How well do first-principles methods describe hcp Ca?

Lattice constant a
- calculated, DFT-r2SCAN: 3.935 Å
- calculated, DFT-PBEsol: 3.846 Å
- lab: 3.98 Å (β, hcp)
- lab: 3.99 Å (hcp, Mg type)
- lab: 3.97 Å (β, hcp (A3))

Lattice constant c
- calculated, DFT-PBEsol: 6.367 Å
- calculated, DFT-r2SCAN: 6.487 Å
- lab: 6.52 Å (β, hcp)
- lab: 6.533 Å (hcp)
- lab: 6.46 Å (β, hcp)
- lab: 6.5 Å (β, hcp (A3))